DFT results

We ran PBEsol+DMFT on the (100) surface of Ti5Te (Cmmm) (8.1 Å film) and found that its calculated band gap is 0.00 eV.

When ordered Sc0.375Ga0.625N (I-4m2, no. 119) is calculated with DFT-HSE06, the calculated band gap is 3.38 eV.

We ran r2SCAN-L on BaMoSbO6 (P312, no. 149) (remark: doubtful: the cell's symmetry or starting geometry may have kept it from a lower structure) and found that its calculated band gap is 0.00 eV.

When W3Se5Te (Cm, no. 8) is calculated with HSE06+D3, the calculated band gap is 1.47 eV.

When the (11-20) surface of Pt2CuZn (R-3m) (4.1 Å film) is calculated with DFT-HSE06, the calculated band gap is 0.00 eV.

When TaNbNiSi2 (Cm, no. 8) is calculated with r2SCAN+rVV10, the calculated band gap is 0.00 eV.

We ran DFT-PBEsol on YSeO3F (P2_1/m, no. 11) and found that its calculated band gap is 3.81 eV.

We ran HSEsol on a (0 1 0) slab of Sc2AlNbO7 (Cm, no. 8) (13.3 Å thick layer) and found that its calculated band gap is 5.41 eV.

We ran HLE16 on a (10-10) slab of MgZnSSe (P6_3mc, no. 186) (10.4 Å thick layer) and found that its calculated band gap is 2.86 eV.

When a nanosheet of AsS2 (C2, no. 5) (number of layers: 2) is calculated with HISS, the calculated band gap is 3.38 eV.

When the (11-20) surface of MgAgCl3 (R-3) (6.5 Å film) is calculated with DFT-HSE06, the calculated band gap is 4.66 eV.

We ran EV93 on Se4TeO (C2) and found that its calculated band gap is 0.68 eV.